Relaxed structures from a DFT study of CH3 adsorbed on Mo(321) precovered with 1.2 C6H6 per nm²

They can include metastable forms and reference structures, such as a clean host or a free molecule. Learned potentials proposed many of the starting structures, and made any amorphous part.

A slab (C13H15Mo99), relaxed in rev-vdW-DF2 with the first 45 atoms held:
127
Lattice="13.6343 0 0 -5.9991 12.2436 0 0 0 25" pbc="T T F"
Mo 0 0 6
Mo 2.363 1.36 6
Mo 4.727 2.721 6
Mo 7.09 4.081 6
Mo 9.453 5.442 6
Mo -1.818 6.802 6
Mo 0.545 8.162 6
Mo 2.909 9.523 6
Mo 5.272 10.883 6
Mo 9.271 0.291 6.841
Mo 11.635 1.652 6.841
Mo 0.364 3.012 6.841
Mo 2.727 4.373 6.841
Mo 5.09 5.733 6.841
Mo 7.453 7.093 6.841
Mo -3.818 8.454 6.841
Mo -1.454 9.814 6.841
Mo 0.909 11.175 6.841
Mo 4.908 0.583 7.683
Mo 7.272 1.943 7.683
Mo 9.635 3.304 7.683
Mo -1.636 4.664 7.683
Mo 0.727 6.025 7.683
Mo 3.09 7.385 7.683
Mo 5.454 8.745 7.683
Mo 7.817 10.106 7.683
Mo -3.454 11.466 7.683
Mo 0.545 0.875 8.525
Mo 2.909 2.235 8.525
Mo 5.272 3.595 8.525
Mo 7.635 4.956 8.525
Mo 9.998 6.316 8.525
Mo -1.272 7.677 8.525
Mo 1.091 9.037 8.525
Mo 3.454 10.397 8.525
Mo 5.817 11.758 8.525
Mo 9.817 1.166 9.366
Mo 12.18 2.526 9.366
Mo 0.909 3.887 9.366
Mo 3.272 5.247 9.366
Mo 5.636 6.608 9.366
Mo 7.999 7.968 9.366
Mo -3.272 9.328 9.366
Mo -0.909 10.689 9.366
Mo 1.454 12.049 9.366
Mo 3.094 0.121 10.216
Mo 5.452 1.48 10.218
Mo 7.818 2.836 10.217
Mo 10.181 4.193 10.22
Mo -1.095 5.558 10.209
Mo 1.269 6.912 10.215
Mo 3.639 8.279 10.221
Mo 6.009 9.632 10.219
Mo -5.264 11.002 10.211
Mo 8.204 5.847 11.038
Mo -3.068 7.211 11.045
Mo 12.399 0.416 11.06
Mo 1.105 1.778 11.084
Mo 3.465 3.146 11.076
Mo 5.842 4.503 11.07
Mo -0.712 8.579 11.084
Mo 1.665 9.943 11.066
Mo 4.028 11.297 11.072
Mo 8.012 0.716 11.898
Mo 10.381 2.039 11.882
Mo -0.908 3.429 11.871
Mo 1.431 4.782 11.868
Mo 3.815 6.145 11.911
Mo 6.188 7.49 11.88
Mo 8.563 8.84 11.864
Mo -2.706 10.228 11.925
Mo -0.341 11.603 11.906
Mo 10.754 5.061 12.729
Mo -4.706 11.87 12.738
Mo 3.653 0.986 12.793
Mo 6.012 2.349 12.77
Mo 8.387 3.717 12.754
Mo -0.542 6.426 12.789
Mo 1.834 7.766 12.779
Mo 4.231 9.113 12.791
Mo 6.566 10.492 12.751
Mo 4.493 12.105 13.443
Mo 1.634 2.672 13.532
Mo 3.958 4.006 13.466
Mo 6.318 5.351 13.457
Mo 8.728 6.764 13.539
Mo -0.17 9.418 13.473
Mo 2.148 10.752 13.483
Mo 12.896 1.27 13.604
Mo -2.564 8.012 13.636
Mo 6.202 0.175 14.232
Mo 8.542 1.539 14.223
Mo 10.848 2.874 14.249
Mo -4.588 9.833 14.24
Mo -0.361 4.303 14.287
Mo 2.023 5.698 14.313
Mo 4.404 6.989 14.289
Mo 6.768 8.28 14.314
Mo -2.119 11.033 14.253
C 0.896 1.648 15.646
C 9.923 7.016 15.645
H 1.806 1.041 15.69
C -0.357 0.954 15.814
H 10.205 5.98 15.848
C 8.485 7.334 15.855
C -2.676 8.009 15.868
C 12.087 1.718 16.012
C 0.995 3.051 16.008
H 7.274 12.128 16.026
C 2.984 6.562 16.15
C -3.085 9.396 16.096
C -1.481 3.173 16.23
H -1.704 7.679 16.246
C 8.149 8.732 16.22
H 1.97 3.422 16.333
H 11.213 1.175 16.382
C -0.172 3.786 16.418
H 7.929 6.544 16.371
H 3.84 7.264 16.374
H 2.096 7.151 16.453
C -4.441 9.697 16.455
H -2.3 10.09 16.464
H 11.328 3.63 16.791
H 3.129 5.717 16.845
H 7.203 8.909 16.759
H -4.674 10.645 16.948
H -0.065 4.646 17.082

A slab (C13H15Mo99), relaxed in rev-vdW-DF2 with the first 45 atoms held:
127
Lattice="13.6343 0 0 -5.9991 12.2436 0 0 0 25" pbc="T T F"
Mo 0 0 6
Mo 2.363 1.36 6
Mo 4.727 2.721 6
Mo 7.09 4.081 6
Mo 9.453 5.442 6
Mo -1.818 6.802 6
Mo 0.545 8.162 6
Mo 2.909 9.523 6
Mo 5.272 10.883 6
Mo 9.271 0.291 6.841
Mo 11.635 1.652 6.841
Mo 0.364 3.012 6.841
Mo 2.727 4.373 6.841
Mo 5.09 5.733 6.841
Mo 7.453 7.093 6.841
Mo -3.818 8.454 6.841
Mo -1.454 9.814 6.841
Mo 0.909 11.175 6.841
Mo 4.908 0.583 7.683
Mo 7.272 1.943 7.683
Mo 9.635 3.304 7.683
Mo -1.636 4.664 7.683
Mo 0.727 6.025 7.683
Mo 3.09 7.385 7.683
Mo 5.454 8.745 7.683
Mo 7.817 10.106 7.683
Mo -3.454 11.466 7.683
Mo 0.545 0.875 8.525
Mo 2.909 2.235 8.525
Mo 5.272 3.595 8.525
Mo 7.635 4.956 8.525
Mo 9.998 6.316 8.525
Mo -1.272 7.677 8.525
Mo 1.091 9.037 8.525
Mo 3.454 10.397 8.525
Mo 5.817 11.758 8.525
Mo 9.817 1.166 9.366
Mo 12.18 2.526 9.366
Mo 0.909 3.887 9.366
Mo 3.272 5.247 9.366
Mo 5.636 6.608 9.366
Mo 7.999 7.968 9.366
Mo -3.272 9.328 9.366
Mo -0.909 10.689 9.366
Mo 1.454 12.049 9.366
Mo 3.096 0.114 10.213
Mo 5.446 1.481 10.212
Mo 7.814 2.831 10.217
Mo 10.183 4.194 10.223
Mo -1.084 5.551 10.219
Mo 1.277 6.921 10.204
Mo 3.634 8.28 10.219
Mo 5.998 9.641 10.218
Mo -5.266 10.993 10.218
Mo 1.124 1.768 11.04
Mo 3.478 3.135 11.043
Mo -3.072 7.204 11.033
Mo -0.703 8.572 11.042
Mo 12.388 0.42 11.071
Mo 5.829 4.498 11.089
Mo 8.21 5.858 11.07
Mo 1.647 9.94 11.086
Mo 4.022 11.307 11.067
Mo 7.99 0.698 11.862
Mo 10.357 2.067 11.915
Mo -0.9 3.405 11.875
Mo 1.475 4.766 11.867
Mo 3.831 6.152 11.931
Mo 6.194 7.522 11.903
Mo 8.548 8.852 11.878
Mo -2.713 10.199 11.863
Mo -0.353 11.591 11.926
Mo 3.66 0.985 12.744
Mo -0.521 6.402 12.722
Mo 6.02 2.332 12.804
Mo 8.369 3.686 12.774
Mo 10.771 5.053 12.776
Mo 1.81 7.822 12.784
Mo 4.205 9.148 12.795
Mo 6.582 10.498 12.774
Mo -4.708 11.871 12.75
Mo 12.857 1.263 13.451
Mo 1.646 2.702 13.548
Mo 6.362 5.34 13.476
Mo 8.683 6.691 13.46
Mo -2.549 8.12 13.521
Mo 2.184 10.824 13.466
Mo 4.507 12.145 13.472
Mo 3.985 3.933 13.62
Mo -0.209 9.371 13.647
Mo -2.246 11.172 14.238
Mo 6.251 0.162 14.258
Mo 8.572 1.575 14.32
Mo 10.953 2.918 14.276
Mo -0.326 4.179 14.303
Mo 1.941 5.784 14.25
Mo 4.411 6.964 14.251
Mo 6.769 8.348 14.251
Mo -4.532 9.637 14.297
C -1.373 8.333 15.641
C 2.834 3.011 15.654
H -1.093 7.293 15.831
C -2.808 8.652 15.839
H 3.138 1.988 15.884
C 1.385 3.302 15.853
C 3.842 4.032 15.868
C -0.336 9.323 15.868
C 9.543 2.434 16.139
C 3.404 5.41 16.115
C -0.744 10.709 16.102
C 1.022 4.694 16.221
H 0.639 8.993 16.237
C -3.146 10.052 16.199
H 4.819 3.722 16.252
H -3.372 7.862 16.347
H 0.848 2.504 16.378
H 10.423 3.099 16.382
H 8.668 3.033 16.459
C 2.043 5.678 16.476
H 4.175 6.113 16.496
C -2.1 11.013 16.451
H 0.041 11.4 16.471
H 0.064 4.851 16.744
H -4.094 10.23 16.734
H 9.662 1.559 16.801
H -2.336 11.958 16.945
H 1.779 6.624 16.953

A slab (C13H15Mo99), relaxed in rev-vdW-DF2 with the first 45 atoms held:
127
Lattice="13.6343 0 0 -5.9991 12.2436 0 0 0 25" pbc="T T F"
Mo 0 0 6
Mo 2.363 1.36 6
Mo 4.727 2.721 6
Mo 7.09 4.081 6
Mo 9.453 5.442 6
Mo -1.818 6.802 6
Mo 0.545 8.162 6
Mo 2.909 9.523 6
Mo 5.272 10.883 6
Mo 9.271 0.291 6.841
Mo 11.635 1.652 6.841
Mo 0.364 3.012 6.841
Mo 2.727 4.373 6.841
Mo 5.09 5.733 6.841
Mo 7.453 7.093 6.841
Mo -3.818 8.454 6.841
Mo -1.454 9.814 6.841
Mo 0.909 11.175 6.841
Mo 4.908 0.583 7.683
Mo 7.272 1.943 7.683
Mo 9.635 3.304 7.683
Mo -1.636 4.664 7.683
Mo 0.727 6.025 7.683
Mo 3.09 7.385 7.683
Mo 5.454 8.745 7.683
Mo 7.817 10.106 7.683
Mo -3.454 11.466 7.683
Mo 0.545 0.875 8.525
Mo 2.909 2.235 8.525
Mo 5.272 3.595 8.525
Mo 7.635 4.956 8.525
Mo 9.998 6.316 8.525
Mo -1.272 7.677 8.525
Mo 1.091 9.037 8.525
Mo 3.454 10.397 8.525
Mo 5.817 11.758 8.525
Mo 9.817 1.166 9.366
Mo 12.18 2.526 9.366
Mo 0.909 3.887 9.366
Mo 3.272 5.247 9.366
Mo 5.636 6.608 9.366
Mo 7.999 7.968 9.366
Mo -3.272 9.328 9.366
Mo -0.909 10.689 9.366
Mo 1.454 12.049 9.366
Mo 3.098 0.108 10.217
Mo 5.462 1.473 10.207
Mo 7.822 2.834 10.222
Mo 10.18 4.202 10.213
Mo -1.088 5.555 10.222
Mo 1.273 6.917 10.228
Mo 3.638 8.279 10.215
Mo 6.001 9.641 10.206
Mo -5.268 10.999 10.219
Mo 5.848 4.497 11.035
Mo 8.198 5.858 11.042
Mo -0.708 8.568 11.042
Mo 1.65 9.932 11.039
Mo 12.395 0.421 11.068
Mo 1.125 1.771 11.059
Mo 3.49 3.135 11.071
Mo -3.078 7.218 11.091
Mo 4.015 11.298 11.085
Mo 8.013 0.7 11.926
Mo 10.388 2.08 11.901
Mo -0.886 3.425 11.899
Mo 1.466 4.778 11.902
Mo 3.823 6.143 11.881
Mo 6.2 7.493 11.868
Mo 8.551 8.874 11.928
Mo -2.72 10.219 11.881
Mo -0.342 11.569 11.874
Mo 3.655 0.981 12.767
Mo 6.028 2.386 12.764
Mo 8.393 3.696 12.758
Mo 10.716 5.081 12.775
Mo -0.518 6.435 12.774
Mo 1.861 7.768 12.75
Mo 4.173 9.142 12.768
Mo 6.556 10.529 12.777
Mo -4.672 11.86 12.797
Mo 4.009 3.987 13.443
Mo 12.881 1.249 13.474
Mo 1.618 2.608 13.521
Mo 6.368 5.429 13.531
Mo -2.553 8.085 13.455
Mo -0.177 9.499 13.536
Mo 4.546 12.145 13.485
Mo 8.7 6.654 13.637
Mo 2.167 10.721 13.63
Mo 8.603 1.512 14.241
Mo 10.932 2.903 14.236
Mo -0.416 4.233 14.24
Mo 2.056 5.553 14.244
Mo 6.65 8.491 14.25
Mo 6.128 0.337 14.253
Mo 4.374 6.907 14.313
Mo -4.484 9.688 14.261
Mo -2.134 11.017 14.326
C 7.547 5.678 15.648
C 1.021 9.743 15.637
C 1.268 3.776 15.729
H 1.812 2.793 15.782
C 6.104 5.989 15.845
H 1.306 8.709 15.849
H 7.839 4.647 15.863
C 8.57 6.684 15.869
C -0.417 10.062 15.851
C 2.054 10.741 15.858
C 8.148 8.067 16.101
C 1.641 12.124 16.105
H 1.988 4.507 16.202
H 9.543 6.36 16.248
C 5.757 7.381 16.22
H 3.027 10.411 16.235
C -0.755 11.458 16.222
H 5.551 5.192 16.355
H -0.972 9.269 16.364
C 6.289 0.179 16.467
H 8.427 0.573 16.47
H 0.443 3.673 16.469
C 6.792 8.354 16.464
H 8.929 8.766 16.473
H 4.806 7.548 16.753
H -1.7 11.633 16.763
H 6.048 1.132 16.945
H 6.542 9.31 16.932

A slab (C13H15Mo99), relaxed in rev-vdW-DF2 with the first 45 atoms held:
127
Lattice="13.6343 0 0 -5.9991 12.2436 0 0 0 25" pbc="T T F"
Mo 0 0 6
Mo 2.363 1.36 6
Mo 4.727 2.721 6
Mo 7.09 4.081 6
Mo 9.453 5.442 6
Mo -1.818 6.802 6
Mo 0.545 8.162 6
Mo 2.909 9.523 6
Mo 5.272 10.883 6
Mo 9.271 0.291 6.841
Mo 11.635 1.652 6.841
Mo 0.364 3.012 6.841
Mo 2.727 4.373 6.841
Mo 5.09 5.733 6.841
Mo 7.453 7.093 6.841
Mo -3.818 8.454 6.841
Mo -1.454 9.814 6.841
Mo 0.909 11.175 6.841
Mo 4.908 0.583 7.683
Mo 7.272 1.943 7.683
Mo 9.635 3.304 7.683
Mo -1.636 4.664 7.683
Mo 0.727 6.025 7.683
Mo 3.09 7.385 7.683
Mo 5.454 8.745 7.683
Mo 7.817 10.106 7.683
Mo -3.454 11.466 7.683
Mo 0.545 0.875 8.525
Mo 2.909 2.235 8.525
Mo 5.272 3.595 8.525
Mo 7.635 4.956 8.525
Mo 9.998 6.316 8.525
Mo -1.272 7.677 8.525
Mo 1.091 9.037 8.525
Mo 3.454 10.397 8.525
Mo 5.817 11.758 8.525
Mo 9.817 1.166 9.366
Mo 12.18 2.526 9.366
Mo 0.909 3.887 9.366
Mo 3.272 5.247 9.366
Mo 5.636 6.608 9.366
Mo 7.999 7.968 9.366
Mo -3.272 9.328 9.366
Mo -0.909 10.689 9.366
Mo 1.454 12.049 9.366
Mo 3.097 0.114 10.213
Mo 5.451 1.479 10.216
Mo 7.818 2.837 10.212
Mo 10.184 4.195 10.219
Mo -1.091 5.558 10.216
Mo 1.275 6.915 10.214
Mo 3.636 8.278 10.219
Mo 6.003 9.638 10.217
Mo -5.269 11 10.219
Mo 12.389 0.415 11.056
Mo 1.105 1.77 11.085
Mo 3.468 3.145 11.069
Mo 5.838 4.504 11.064
Mo 8.212 5.856 11.072
Mo -3.057 7.217 11.065
Mo -0.708 8.583 11.082
Mo 1.655 9.944 11.071
Mo 4.026 11.299 11.069
Mo 8.012 0.712 11.893
Mo 10.379 2.047 11.885
Mo -0.912 3.419 11.87
Mo 1.437 4.772 11.864
Mo 3.824 6.146 11.91
Mo 6.195 7.516 11.896
Mo 8.568 8.845 11.88
Mo -2.719 10.228 11.87
Mo -0.358 11.608 11.918
Mo -0.52 6.394 12.748
Mo -4.707 11.859 12.728
Mo 3.632 0.99 12.791
Mo 6.021 2.345 12.774
Mo 8.387 3.694 12.765
Mo 10.75 5.071 12.753
Mo 1.831 7.761 12.777
Mo 4.204 9.129 12.787
Mo 6.568 10.501 12.759
Mo 4.498 12.113 13.446
Mo 1.634 2.663 13.537
Mo 3.96 4.002 13.462
Mo 6.32 5.327 13.48
Mo 8.671 6.667 13.453
Mo -0.175 9.437 13.532
Mo 2.154 10.777 13.474
Mo 12.891 1.255 13.598
Mo -2.55 8.069 13.602
Mo 6.214 0.217 14.224
Mo 8.546 1.535 14.241
Mo 6.74 8.337 14.24
Mo -4.6 9.68 14.249
Mo 10.837 2.896 14.26
Mo -0.347 4.287 14.279
Mo 2.044 5.69 14.315
Mo 4.406 6.984 14.273
Mo -2.197 11.082 14.285
C 0.888 1.621 15.637
C -0.919 8.428 15.624
H 1.795 1.01 15.671
H -0.016 7.813 15.672
C -0.368 0.93 15.805
C -2.173 7.735 15.805
C 12.082 1.701 16.009
C 0.995 3.021 16.008
H -2.173 6.667 16.028
C -3.358 8.506 16.009
C -0.812 9.831 15.993
H 7.26 12.104 16.017
C -1.479 3.153 16.229
C 2.998 6.544 16.153
C -3.285 9.959 16.235
H 1.973 3.383 16.336
H 0.166 10.201 16.315
H 11.203 1.163 16.377
C -0.168 3.762 16.415
H 3.899 7.193 16.371
H 9.398 7.968 16.378
C -1.974 10.566 16.414
H 2.153 7.17 16.499
H 11.331 3.617 16.786
H 3.119 5.68 16.83
H -4.105 10.416 16.804
H -0.056 4.619 17.083
H -1.86 11.428 17.076
